Within RPBE//rev-vdW-DF2, SiO on Ru(10-15) (remark: the same calculation in rev-vdW-DF2 missed its lab check on binding energies) is found to have a harmonic ΔG_ads at 200 °C, 10 Pa of -2.25 eV, a harmonic ΔG_ads at 300 °C, 10 Pa of -2.00 eV and a harmonic ΔG_ads at 400 °C, 10 Pa of -1.75 eV. Within harmonic transition-state theory on RPBE//rev-vdW-DF2, O2* → 2 O* on the Si-terminated (110) surface of Mo3Si (remark: it probably has a faster way to split) is found to have a log10 of the forward rate coefficient in s⁻¹ at 200 °C of 13.0, a log10 of the forward rate coefficient in s⁻¹ at 300 °C of 13.0, a log10 of the forward rate coefficient in s⁻¹ at 400 °C of 13.1 and a log₁₀ of the surface reaction probability per collision from the gas phase at 300 °C of 0.0. Within transition-state theory on optB88-vdW//r2SCAN+rVV10 (no better than guessing on published processes), the initial uptake of tetrakis(ethylmethylamido)hafnium after the inhibitor bis(dimethylamino)dimethylsilane (100 Pa; a full layer wherever it stays) on bare copper(111) versus amorphous SiO2, OH coverage 4.1 nm⁻² (under 10 Pa of precursor) (remark: r2SCAN+rVV10 missed its lab check on sticking probabilities; first steps on ideal surfaces, not a film's selectivity; one patch of a glass that a learned potential made; the slab has a lower form; this approach missed its lab check on selectivity; uptake on Cu(111) may be too high; uptake on SiO2 is rough) is found to have a lg of the substrate-to-substrate uptake rate ratio, Cu(111) divided by SiO2, T = 150 °C of 8.4, a lg of the substrate-to-substrate uptake rate ratio, Cu(111) divided by SiO2, T = 250 °C of 9.1 and a lg of the substrate-to-substrate uptake rate ratio, Cu(111) divided by SiO2, T = 350 °C of 9.2. Within LAK on r2SCAN geometries, ZnO (P63mc) with F on 6.25% of the O sites (2.6×10²¹ cm⁻³) (periodic array of neutral dopants, at the undoped r2SCAN lattice, no spin-orbit coupling) (remark: the same calculation in HSE06 missed its lab check) is found to have a theoretical Eg(charged) − Eg(neutral) for the undoped host with as many extra electrons in jellium of -0.026 eV, a shift of the absorption edge to higher energy in the dopant-free host with the same number of extra electrons in jellium of 1.948 eV, a m*_opt (undoped host + jellium, same electron concentration) of 0.579 m_0 and an unscreened ωp of the jellium-compensated pristine host at equal electron concentration of 2.51 eV. an isolated neutral Y–Pb atom pair (ΔE = E_pair − ΣE_atom, lowest electronic state identified) was studied in scalar-relativistic Hartree-Fock (remark: not checked against measurements; lacks spin-orbit coupling, which matters here), where its E_int at R = 1.1 Å equals 193.0 eV, its E_int at R = 1.2 Å equals 130.7 eV, its E_int at R = 1.3 Å equals 90.20 eV, its E_int at R = 1.4 Å equals 63.03 eV, its E_int at R = 1.5 Å equals 44.06 eV and its E_int at R = 1.6 Å equals 30.84 eV. Within ωB97M-V/SMD//B3LYP-D4, the aqueous cleavage of the Ge-H bond of GeH(SiH3)2-H (a cluster model of SiGe) by HF (3 further explicit waters, etchant at 1 mol/L, direct path with no adduct) (remark: this method missed its lab check; ωB97M-V's barriers for Ge and SiGe are far above those from measured etch rates) is found to have a ΔG‡ at 25 °C (maximum rise in G from the reactants or any prior minimum) of 147.0 kJ mol⁻¹, a log10 of the pseudo-first-order Eyring rate constant per bond in s⁻¹ at 25 °C and 1 mol/L etchant of -13.0 and a log k2 (Eyring, per bond, k2 in M⁻¹ s⁻¹, 25 °C, infinite dilution) of -13.0. the gas-phase reaction SiF4 → SiF3 + F was studied in a collision-limit estimate on r2SCAN-D4//PBE0-D3(BJ) (remark: not checked against measurements), where its log10 of the upper-bound first-order rate constant (s⁻¹) in the high-pressure limit at 200 °C equals -55.0, its log10 of the upper-bound first-order rate constant (s⁻¹) in the high-pressure limit at 300 °C equals -42.3 and its log10 of the upper-bound first-order rate constant (s⁻¹) in the high-pressure limit at 400 °C equals -33.3. Within DD-r2SCAN, aluminum substituting for silicon (Al_Si) in alpha-quartz SiO2 [P3221] (spin magnetic moments of 1 and 0 μB in charge states 0 and -1, respectively) (remark: the carrier changes its orbital on the way; from an extrapolated curve; such barriers missed their lab check, and real ones can be far lower) is found to have a classical hole capture barrier at charge -1 from the configuration coordinate diagram of 0.44 eV. Within RPBE on rescaled rev-vdW-DF2 geometries, one As atom filling a single Cu vacancy 3.5 Å beneath the Al-terminated (001) facet of CuAl2 (θ) (remark: the same calculation in rev-vdW-DF2 missed its lab check on pure metals) is found to have a substitutional impurity formation energy (μ_As set by gaseous AsH3 minus 3/2 H2, μ_Cu by bulk solid Cu) of 1.01 eV. GaMe3 adsorbed on amorphous InGaZnO4 with 6.9 OH per nm² (coverage 0.86 per nm², reacted: split into GaC2H6 (on O) and CH3 (on Ga), 1 Ga-C bond opened) was studied in HSE06-D3//r2SCAN+rVV10 (remark: not checked against measurements; one small patch, and a learned potential made the glass; the surface is metastable, as it has a lower form; other products may be lower), where its reactive adsorption energy from the gas (negative if exothermic) equals -1.93 eV. Within HSE06 on r2SCAN geometries, an In atom (bonded to 5 O; 3.91 Å from the defect) at interstitial H (charge -1; as H on metal; nearest metals Zn at 1.7 Å, Zn at 1.7 Å, In at 2.7 Å, In at 3.0 Å and Zn at 3.0 Å) in amorphous In-Zn-O with In:Zn = 1:5 (remark: such values missed their lab check, which had only other elements; a learned potential made the glass; usually not the lowest form at this charge) is found to have a ¹¹⁵In NQCC (C_Q) of 109 MHz. Within optB88-vdW//rev-vdW-DF2, Al(CH3)2Cl adsorbed on Al/Ir-terminated IrAl(110) (remark: the same calculation in rev-vdW-DF2 missed its lab check) is found to have a surface binding energy of the adsorbate, Eb (negative if bound) of -1.87 eV and an energy of formation from Al(s), CH4(g), HCl(g) and H2(g) of -1.94 eV.